vacuum-separated ZrO$_2$ (001) slab containing 2 cation planes and constructed from the tetragonal structure (space group P42/nmc), indexed on a 3.6 × 3.6 × 5.2 Å cell, bare by HSE06 on r2SCAN+rVV10 geometries (remark: not checked against measurements) => surface energy (mean of both faces) 1.2 J/m2, energy relative to the bulk monoclinic (P21/c) phase 1034.3 meV per cation, energy of the crystal that it was cut from relative to the bulk monoclinic (P21/c) phase 95.3 meV per cation, magnitude of the difference between its faces' vacuum levels 0.00 eV
a free-standing (101) film of 5 cation layers cut from tetragonal (P42/nmc) HfO2, indexed on a 3.6 × 3.6 × 5.2 Å cell, with 1 × (O replaced by 2 F) on each face per 45 Å² cell by LDA on r2SCAN+rVV10 geometries (remark: not checked against measurements; it may have no barrier to the lower form; only metastable) => surface energy (mean of both faces, relative to the crystal and free HF and H2O at 0 K) 0.5 J/m2, energy relative to the bulk monoclinic (P21/c) phase and free HF and H2O at 0 K 265.4 meV per cation, energy change from the bare film (per O replaced by 2 F, taking up HF and giving off H2O, negative if favorable) -2.614 eV, magnitude of the difference between its faces' vacuum levels 0.00 eV
slab model of the orthorhombic Pca21 Hf$_{0.5}$Zr$_{0.5}$O$_2$ (010) surface (free-standing, 6 cation layers), polar axis c, Hf and Zr in alternate planes, with 1 × (O replaced by 2 Cl) on each face per 27 Å² cell by r2SCAN on r2SCAN+rVV10 geometries (remark: not checked against measurements) => surface energy (mean of both faces, relative to the crystal and free HCl and H2O at 0 K) 1.1 J/m2, energy relative to the bulk monoclinic (P21/c) phase and free HCl and H2O at 0 K 356.5 meV per cation, energy of the crystal that it was cut from relative to the bulk monoclinic (P21/c) phase 54.6 meV per cation, energy change from the bare film (per O replaced by 2 Cl, taking up HCl and giving off H2O, negative if favorable) -1.440 eV, magnitude of the difference between its faces' vacuum levels 0.00 eV